According to GGA-PBEsol, tetragonal Li2GaVO4 [I-4] has a cell volume per atom of 11.0 Å^3/atom.
According to r2SCAN+SOC, TiZrCGe [P-6m2] has a cell volume per atom of 14.9 Å^3/atom.